compound	symmetry	theory	cell volume per atom [Å^3/atom]
HfZrO4	P21/m	SevenNet-0+D3(BJ) (machine-learned potential)	11.2